First-principles data

According to LDA, a two-dimensional structure of Bi2Sb2SeTe2S3 has an electron affinity of 5.25 eV.

According to GGA-PBE, NiMoP2(10-10) (space group P6_3/mmc, No. 194) (8.7 Å thick layer) has a computed bandgap of 0.00 eV.

According to r²SCAN, B20 RhGe(001) (space group P2_13, No. 198) (7.3 Å thick layer) has a vacuum work function of 4.57 eV.

At the LDA level, Hf5CP2N2 (space group Cm, No. 8) shows a DOS within ~0.4 eV of E_F of 0.321 states/eV per atom.

At the HSE06@PBE level, LaYO3(11-20) (space group P3m1, No. 156) (7.6 Å thick layer) shows an electron affinity of 1.08 eV.

According to GGA-PBE, InAlSb2(11-20) (space group R3m, No. 160) (11.4 Å thick layer) has an electron affinity of 4.06 eV.

According to r²SCAN, wurtzite InP(11-20) (6.3 Å thick layer) has an IP of 5.69 eV. Experimentally, InP (phase not stated) has an ionisation energy of 5.69 eV (photothreshold).

According to GGA-PBEsol, BaZrPI(11-20) (space group R3m, No. 160) (6.1 Å thick layer) has a vacuum work function of 2.47 eV.